Simulation summary

compound & space group & system & functional & calculated smallest direct gap [eV] & experimental value \\
\hline
Al2B3N5 & Imm2 & at 3 GPa & HSE06 hybrid DFT & 4.616 & - \\
gamma-InSe & R3m & - & SOGGA11-X & 2.541 & smallest direct gap 1.35 eV (rhombohedral) \\
monoclinic CsRbLiSb & P21/m, monoclinic & - & B3LYP & 1.954 & - \\
monoclinic zirconium molybdate & C2/c, monoclinic & - & DFT (PBEsol) & 3.006 & - \\